Computed values

Crystal  Symmetry  Case  Method  Longitudinal modulus used as AMSET input [GPa]
stannite-type Ag2GeS4Zn  -  temperature: 900, bands: hse06, carriers: holes, doping: 19  strained cells' stresses (r2SCAN)  94
Bi4Pb7Te13  #2  temperature: 600, carriers: electrons, doping: 19  strained cells' stresses (r2SCAN+rVV10)  60
AuInSiTe4  #82  temperature: 900, bands: hse06, carriers: electrons, doping: 19  strained cells' stresses (r2SCAN)  57
BCu3O3  #167  temperature: 600, bands: hse06, carriers: holes, doping: 19  strained cells' stresses (r2SCAN+U)  120